tetragonal Ti₃GaC(101) (P4/mbm, #127), d_slab = 11.8 Å; DFT (LDA); D(E) averaged from about 0.2 eV below to about 0.2 eV above EF 0.899 states/eV per atom